Q: What does r²SCAN+rVV10 give for a Ru(0001) coating on Hf-terminated SrHfO3(101)?
A: The interlayer distance at the interface is 2.13 angstrom.

Q: What does r²SCAN+rVV10 give for a Pd(111) coating on Ti-terminated Ti2AlN(0001)?
A: The interlayer distance at the interface is 2.16 angstrom.

Task: estimate the r²SCAN+rVV10 result for Pt(001) on LiCl(001) (rock salt structure).
Answer: interlayer distance at the interface 2.62 angstrom

Task: estimate the r²SCAN+rVV10 result for Pb(111) on Li3PO4(110) (lithiophosphate structure).
Answer: interlayer distance at the interface 2.94 angstrom

Task: estimate the r²SCAN+rVV10 result for Pd(111) on KMgF3(110) (cubic perovskite structure).
Answer: interlayer distance at the interface 2.19 angstrom

Task: estimate the r²SCAN+rVV10 result for an Au(001) coating on Hf-terminated SrHfO3(010).
Answer: interlayer distance at the interface 2.36 angstrom

Task: estimate the r²SCAN+rVV10 result for Ru(0001) on YAlO3(100) (orthorhombic perovskite structure).
Answer: interlayer distance at the interface 2.07 angstrom

Task: estimate the r²SCAN+rVV10 result for an Ag(111) coating on CaMoO4(001).
Answer: interlayer distance at the interface 2.45 angstrom

Task: estimate the r²SCAN+rVV10 result for a Sn(100) coating on bixbyite-type In2O3(110).
Answer: interlayer distance at the interface 2.25 angstrom

Q: What does r²SCAN+rVV10 give for a Pt3Sn(111) coating on β-silicon nitride-type Si3N4(10−10)?
A: The interlayer distance at the interface is 1.94 angstrom.

Task: estimate the r²SCAN+rVV10 result for an In(101) coating on Na2O(111).
Answer: interlayer distance at the interface 2.60 angstrom

Task: estimate the r²SCAN+rVV10 result for a Pt(111) coating on HfSi2(101).
Answer: interlayer distance at the interface 0.46 angstrom

Task: estimate the r²SCAN+rVV10 result for Mo(110) on Ta3N5(011) (pseudobrookite structure).
Answer: interlayer distance at the interface 1.14 angstrom

Q: What does r²SCAN+rVV10 give for Sb(0001) on InTaO4(010) (wolframite structure)?
A: The interlayer distance at the interface is 2.38 angstrom.

Task: estimate the r²SCAN+rVV10 result for a V(110) coating on corundum-type Al2O3(0001).
Answer: interlayer distance at the interface 1.92 angstrom

Q: What does r²SCAN+rVV10 give for an Au(111) coating on Ta3N5(110)?
A: The interlayer distance at the interface is 2.17 angstrom.